Calculated properties

When gaseous As(OH)(OiPr) (name: hydroxo(isopropoxo)arsenic) is calculated with ωB97M-V//ωB97X-D3(BJ) (remark: not checked against measurements), the ionization energy (adiabatic) is 6.93 eV.
We ran HSE06 on Al on Ga's site with added H near the interface of amorphous SiO2 on β-Ga2O3(-201) (β-Ga2O3, d = 2.5 Å from interface 1) (remark: one site in one model; its depth differs with its charge) and found that its spin-only total magnetic moment of the supercell, charge state +2 is 1 Bohr magnetons and its max. Hirshfeld spin per atom (O, q = +2) is 0.56 Bohr magnetons.
We ran optB88-vdW//rev-vdW-DF2 on F elimination from adsorbed IrF6 to adsorbed IrF5 on Si-terminated IrSi(011) (lattice axes b < a < c) carrying 7.6 I/nm² (periodic surface cell of 1.57 square nanometres) (remark: the same calculation in rev-vdW-DF2 missed its lab check on clean surfaces' barriers; the layer rearranges into a higher form than its reference, and a lower one may exist) and found that its transition-state energy relative to the adsorbed reactant is 0.21 eV.
We ran PBE0-D3(BJ) on r2SCAN+rVV10 geometries on the reaction Si-O + H2S → Si-SH + H-O of one molecule with one Si-O bond in borophosphosilicate glass with three B and two P to 14 Si (modelled as Si28B6P4O75) (at one 1.62 Å bond picked for a low transition state, with the attacked Si bonded to 4 O, and the leaving O to 2 Si at an angle of 144° to the bond) (remark: the glass is a bond-switching model) and found that its calculated zone-center band gap of the bare supercell before adding the molecule is 7.81 eV, its calculated zone-center band gap of the supercell with the intact molecule next to the reaction site is 5.97 eV, its calculated HOMO–LUMO gap of the transition-state cell at Γ is 7.47 eV and its calculated HOMO–LUMO gap of the product cell at Γ is 6.60 eV.
When a Zn atom (bonded to 4 O; 3.81 Å from the defect) at an O vacancy with one H 2.6 Å away (charge -1; as H on metal; the missing O was bonded to 1 In, 1 Ga and 1 Zn; the metals nearest to the vacant site are In at 1.5 Å, Ga at 1.6 Å, Ga at 2.6 Å, Ga at 3.5 Å and Ga at 3.6 Å) in amorphous InGaZnO4 is calculated with LAK on r2SCAN geometries (remark: such values missed their lab check; a learned potential made the glass; the structure isn't a minimum in HSE06; metals trap two of the electrons, and in HSE06 such forms are almost never as stable as charge +1), the ⁶⁷Zn quadrupole coupling C_Q (eQV_zz/h) is -28.0 MHz.
When iridium in an interstitial position in alpha-GaN (charge state -1) is calculated with r2SCAN (remark: such values missed their lab check, which had only other elements), the ΔEB(Ga 2p) w.r.t. perfect bulk (initial-state approx., 1 atom, 2.2 Å from defect center) is -0.03 eV, the mean initial-state Ga 2p binding energy shift of 2 atoms at 2.4 Å from the defect centre, relative to the pristine crystal is -0.62 eV, the mean initial-state Ga 2p binding energy shift of 2 atoms at 2.5 Å from the defect centre, relative to the pristine crystal is -0.73 eV, the ΔEB(Ga 2p) w.r.t. perfect bulk (initial-state approx., 1 atom, 3.0 Å from defect center) is -0.50 eV and the mean initial-state Ga 2p binding energy shift of 2 atoms at 3.6 Å from the defect centre, relative to the pristine crystal is -0.58 eV.
When a Ga atom (bonded to 3 C, and to O of the surface) of intact adsorbed GaMe3 on amorphous Si2N2O terminated with 1.7 NH2, 3.4 OH and 3.4 NH per nm² (surface coverage 0.85 nm⁻²) is calculated with PBEsol ΔSCF on r2SCAN+rVV10 geometries (remark: its lab check passed, but had no case like this; one small patch, and a learned potential made the glass; the surface is metastable, as it has a lower form; its calibration, in a metal, may not carry over), the binding energy Eb of the gallium 2p3/2 level with respect to the vacuum level of the surface without adsorbates (calibrated to one measured line) is 1121.15 eV.
When the gas-phase silylation HfF4 + SiHCl3 → Hf(SiCl3)F3 + HF is calculated with ωB97X-D3(BJ) (remark: an atom bridges the metal and another atom in the product), the ΔS_rxn at 298 K and 1 bar is -1.4 J/(mol K) and the zero-point energy difference (products minus reactants) is -2.6 kJ mol⁻¹.
When interstitial K in rhombohedral YOF (space group R-3m) (with the pure elements as reservoirs) is calculated with rev-vdW-DF2 with HSE06 band edges (remark: a lower state may be missing; not converged with the cell's size; not checked against measurements), the E_form (EF at midgap) is 2.29 eV and the ground-state defect charge for EF − EV = Eg/2 is 1 e.
When a C atom (bonded to 3 H and C; one of 6 alike) of intact adsorbed SiH2(NHtBu)2 on bare cubic TaN(100), distorted (coverage 0.65 per nm²) is calculated with r2SCAN ΔSCF on r2SCAN+rVV10 geometries (remark: not checked against measurements; the thin slab distorts; the surface is metastable, as it has a lower form; the slab is probably too thin, so it may be 0.4 eV off), the initial-state part of the C 1s shift (relative to C bonded to 3 H and C in gaseous SiH2(NHtBu)2, after adding the adsorbate-free surface's work function) is 1.02 eV.
We ran RPBE on rescaled r2SCAN geometries on an excess hydrogen atom in a-Ta4N (single cell, lowest-energy site, Ta neighbors at 1.95, 1.98, 2.06 and 2.09 Å, no ZPE) (remark: not checked against measurements; a learned potential made the glass) and found that its incorporation energy per atom at the most stable site (H2 gas reference) is -0.29 eV.
When a complex of substitutional zirconium on the hafnium site and substitutional zirconium on the hafnium site in o-HfO2 (space group Pca2_1) (charge -1, spin 1/2, about C1 symmetry, nucleus: O with 2 Hf at 2.11 to 2.12 Å and 2 Zr at 2.20 to 2.26 Å, 2.2 Å from the atom with the most spin) is calculated with DD-PBE0 on HSE06 geometries (remark: the electron may be partly the host's own), the ¹⁷O A_iso is -5.62 MHz, the anisotropic ¹⁷O hyperfine coupling constant b (A∥ = a + 2b) is -6.10 MHz, the eQV_zz/h at the ¹⁷O nucleus is 1.23 MHz and the N↑ − N↓ in the atom's Voronoi cell is 0.077 electrons.
We ran r2SCAN-D4/SMD//B3LYP-D4 on the aqueous cleavage of the Si-O bond of Si(OH)2-O in the ring Si(OH)2O(Si(OH)2O)2 (a cluster model of strained SiO2) by water (helped by H3PO4) (3 further explicit waters, etchant at 1 mol/L, associative path) (remark: this method missed its lab check) and found that its overall free-energy barrier ΔG‡ (25 °C, largest climb from the reactants or any earlier minimum) is 62.7 kJ mol⁻¹ and its common logarithm of the transition-state theory (TST) rate per bond per second in 1 molar etchant at 25 °C is 1.8.
We ran harmonic transition-state theory on optB88-vdW//rev-vdW-DF2 on the step Rh(acac)(CO)2* → Rh(CH3C(O)CHC(CH2)O)(CO)2* + H* on the (211) surface of rhodium precovered with 7.9 NH species per square nanometre (1.78 nm² cell, acac: acetylacetonate) (remark: the same calculation in rev-vdW-DF2 missed its lab check on clean surfaces' barriers; may be too fast, as any rise to the separated fragments isn't counted) and found that its decadic logarithm of the forward rate coefficient in s⁻¹ at 200 °C is -4.7, its decadic logarithm of the forward rate coefficient in s⁻¹ at 300 °C is -1.8, its decadic logarithm of the forward rate coefficient in s⁻¹ at 400 °C is 0.3 and its log10 of the reactive sticking coefficient at 300 °C, neglecting site blocking by the layer is -2.7.
When the band of the scissor of CH2 bonded to C and Zn (one mode per cell) at the reacting site before the step ZnEt* → Zn* + Et* (earlier: ZnEt2 dissociates at its bond to Et) on clean (111) surface of iridium (slab model with a cell area of 1.0 nm²) is calculated with rev-vdW-DF2 (remark: such values missed their lab check in r2SCAN+rVV10), the harmonic vibrational frequency is 1396 cm⁻¹.
When an excess sulfur atom in a-Ru50Ta50 (in one cell, at the highest saddle of the easiest endless path, with nearby atoms Ru 2.30, Ta 2.32, Ta 2.34, Ta 2.41, Ru 2.64, Ta 2.66, Ta 2.89 Å away, without zero-point energy) is calculated with r2SCAN (remark: not checked against measurements; for H in metallic glasses such barriers are mostly above the measured ones; a learned potential made the glass), the per-atom activation energy of the permeation coefficient with spin-triplet S2 gas as the reference is 0.49 eV and the activation energy for diffusion Qd is 2.15 eV.